Simulation summary

PBEsol gives Al27CuNi17 (R3m) a density of states N(E) averaged over approximately E_F ± 0.4 eV of 0.266 states/eV per atom.
TASK gives a (001)-oriented LaGaSe2 surface (Cmcm, No. 63) (8.4 Å slab) a VBM depth below vacuum of 3.4 eV.